DFT results

MgTa<sub>3</sub>Ru<sub>4</sub> (space group No. 47)
functional: r²SCAN
imaginary part of the interband dielectric function at 0.5 eV: 40
imaginary part of the interband dielectric function at 0.75 eV: 33
imaginary part of the interband dielectric function at 1 eV: 27
imaginary part of the interband dielectric function at 1.25 eV: 23
imaginary part of the interband dielectric function at 1.5 eV: 22
imaginary part of the interband dielectric function at 2 eV: 26

Bi<sub>2</sub>CdTcO<sub>6</sub> (space group No. 146)
functional: r2SCAN shifted to the HSE06 gap
refractive index for 589 nm light polarised normal to the c axis: 2.64
real part of the refractive index for E ∥ c at 589 nm: 2.53

K2Ag2ZrS4 (space group C222)
functional: r2SCAN+rVV10
effective electron mass in the a direction: 0.43 m_0
effective electron mass in the b direction: 0.43 m_0
effective mass of electrons along the crystallographic c axis: 0.53 m_0

Tl<sub>2</sub>Np<sub>2</sub>O<sub>7</sub> (space group No. 12), 237Np Mössbauer resonance
functional: r²SCAN
Np IS vs. NpAl<sub>2</sub>: -52 mm/s

C<sub>7</sub>H<sub>15</sub>B<sub>10</sub>N (space group No. 2)
functional: r2SCAN+rVV10 shifted to the HSE06 gap
589 nm refractive index for polarization 50° off the c-axis: 1.70
589 nm refractive index for polarization 47° off the c-axis: 1.85
n (λ = 589 nm, E at 40° to a): 1.90

La<sub>6</sub>Ru<sub>2</sub>Au (space group No. 12)
functional: r²SCAN
σ<sub>abs</sub>/V for a small spherical nanoparticle in water at λ = 400–700 nm: 15 μm²/μm³
σ<sub>abs</sub>/V for a small spherical nanoparticle in water at λ = 700–1350 nm: 5.0 μm²/μm³

C<sub>12</sub>H<sub>16</sub>CaCl<sub>2</sub>N<sub>4</sub>O<sub>4</sub> (space group No. 15)
functional: r2SCAN+rVV10
nearest-neighbour bond length d(H–Cl): 2.18 angstrom
nearest-neighbour bond length d(Ca–O): 2.26 angstrom

YPt<sub>6</sub>Cu<sub>6</sub> (space group No. 71)
functional: r²SCAN
electronic DOS at the Fermi energy: 0.32 per eV per atom

Sr2Cu15Ga2 (space group R-3m)
functional: r²SCAN
electric field gradient V<sub>zz</sub> at Sr: 2.57 ×10²¹ V/m²
(V<sub>xx</sub> − V<sub>yy</sub>)/V<sub>zz</sub> at the Sr site: 0.00
Sr quadrupolar coupling constant C<sub>Q</sub> (absolute value): 18.9 MHz
Sr NQR frequency ν<sub>NQR</sub> (highest line): 3.15 MHz
electric field gradient V<sub>zz</sub> at Ga: -2.93 ×10²¹ V/m²
(V<sub>xx</sub> − V<sub>yy</sub>)/V<sub>zz</sub> at the Ga site: 0.00

FeCoSi (space group P-62m)
functional: r²SCAN
electronic DOS at the Fermi energy: 0.35 per eV per atom

CsKSeO3 (space group P-3m1)
functional: HSE06
theoretical direct band gap: 5.77 eV
theoretical band gap in the presence of spin-orbit coupling: 5.59 eV

Y<sub>4</sub>Ir<sub>3</sub> (space group No. 166)
functional: r²SCAN
bare conduction-electron plasma energy E<sub>p</sub>: 3.70 eV
lowest principal unscreened plasma frequency: 3.55 eV
lowest plasmon energy: 11.11 eV
plasmonic quality factor −ε<sub>1</sub>/ε<sub>2</sub> at 633 nm: 0.25
α<sub>s</sub> (opaque sample): 45 %
VLT (10 nm film): 30 %